| Formula | Space group | System | Theory | Remark | Result |
|---|---|---|---|---|---|
| an extra Rh atom in amorphous HfO2 | - | mean over cells' lowest sites | HSE06 on r2SCAN geometries | not checked against measurements; a learned potential made the glass | E(3+/1+) - E_VBM 2.11 eV; E(1+/0) - E_VBM 3.66 eV; acceptor ionization energy (0/1−) 3.84 eV |
| N_O defect in a-In-Ga-Zn-O with a cation ratio of In:Ga:Zn = 2:1:3 | - | on a fourfold-coordinated O site with In neighbors at 2.19, 2.22, 2.23 and 2.25 Å in the defect-free host | HSE06 (relaxed in HSE06) | a learned potential made the glass; not checked against measurements, and a related check on crystals missed; one site in one model | E(1+/1−) - E_VBM 1.67 eV |
| corundum-type gallium oxide | - | As-for-O substitution (AsO) | DD-RSH-CAM | the host's gap may be too wide; this method missed its lab check | E(1+/1−) - E_VBM 4.31 eV; E_CBM - E(1+/1−) 1.59 eV |
| wurtzite aluminum nitride | P63mc | O–Zn complex (ON–ZnAl), global-minimum configuration found for each charge state | HSE | not checked against measurements | E(1+/0) - E_VBM 0.22 eV; pressure derivative of the (+1/0) level position above the valence-band maximum -1 meV/GPa; rate of change with pressure of EC − ET for the (+1/0) level 44 meV/GPa |
| ordered Ga0.125Al0.875N | Cm | O at an interstitial site (O_i), chemically ordered alloy | r2SCAN with HSE06 band edges | a lower state may be missing; the host's gap may be too narrow | E(1+/0) - E_VBM 1.12 eV; donor ionization energy (1+/0) 4.11 eV; E(0/2−) - E_VBM 3.23 eV; E_CBM - E(0/2−) 2.00 eV |
| α-alumina | - | N–Cu complex (N_O–Cu_i), global-minimum configuration found for each charge state | r²SCAN | not checked against measurements | E(2+/1+) - E_VBM 1.15 eV; pressure derivative of the (+2/+1) level position above the valence-band maximum -8 meV/GPa; rate of change with pressure of EC − ET for the (+2/+1) level 58 meV/GPa |
| MgO | Fm-3m | interstitial K | HSE06 + a hydrogenic model with r2SCAN's band mass | a lower state may be missing; the host's gap may be too narrow; this method missed its lab check | E(1+/0) - E_VBM 6.49 eV; donor ionization energy (1+/0) 0.05 eV |
| zinc-blende aluminum phosphide | - | O at an interstitial site (O_i) | r2SCAN with HSE06 band edges | a lower state may be missing | E(0/2−) - E_VBM 1.71 eV; E_CBM - E(0/2−) 0.57 eV |
| cristobalite-like germanium diselenide | I-42d | B-for-Ge substitution (BGe) | HSE | the host's gap may be too narrow; not checked against measurements | E(1+/1−) - E_VBM 0.45 eV; E_CBM - E(1+/1−) 2.03 eV |
| Cu2O | Pn-3m | Zr on Cu's site | r2SCAN with HSE06 band edges | spin-orbit coupling matters here, and is left out; less sure for a partly filled d or f shell; an unsure finite-size correction | E(3+/1+) - E_VBM 0.65 eV; E_CBM - E(3+/1+) 1.38 eV |
| Fe_Mo point defect in suspended monolayer 2H-MoSe2 | - | - | HSE | such values missed their lab check | acceptor ionization energy (0/1−) 1.06 eV; E_CBM - E(0/1−) 0.92 eV; CTL (0/-1) w.r.t. vacuum -4.66 eV |
| tetragonal barium titanate | - | F at an interstitial site (F_i) | r2SCAN with HSE06 band edges | the perfect host is probably unstable at 0 K; a lower state may be missing; the host's gap is unsure; the carriers probably lie mostly on the host's atoms; the guest may have taken a host atom's site | E(2+/1+) - E_VBM 0.73 eV; E_CBM - E(2+/1+) 2.57 eV |
| CuAu-I ordered InGaAs2 | P-4m2 | As on Ga's site, an ordered alloy, in its lowest form at each charge | HSE | not checked against measurements | E(1+/0) - E_VBM 0.56 eV; pressure derivative of the (+1/0) level position above the valence-band maximum 14 meV/GPa; rate of change with pressure of EC − ET for the (+1/0) level 89 meV/GPa |
| Ge on Se's site in free-standing monolayer InSe | - | - | r2SCAN+rVV10 + spin-orbit coupling | such values missed their lab check | E(2+/1+) - E_VBM -0.38 eV; E_CBM - E(2+/1+) 2.42 eV; CTL (+2/+1) w.r.t. vacuum -6.62 eV; E(1+/0) - E_VBM 0.17 eV; donor ionization energy (1+/0) 1.88 eV; CTL (+1/0) w.r.t. vacuum -6.07 eV |
| interstitial Ni in amorphous SiO2 | - | average of the lowest-energy sites of the cells | PBEsol on r2SCAN geometries | not checked against measurements; a learned potential made the glass; this method may prefer other sites | E(1+/0) - E_VBM 3.20 eV; acceptor ionization energy (0/1−) 4.37 eV |
| ordered In0.75Al0.25As | P-43m | Cu-for-In substitution (CuIn), chemically ordered alloy | HSE | spin-orbit coupling matters here, and is left out; less sure for a partly filled d or f shell; this method missed its lab check | E(1−/2−) - E_VBM 0.67 eV; E_CBM - E(1−/2−) 0.37 eV |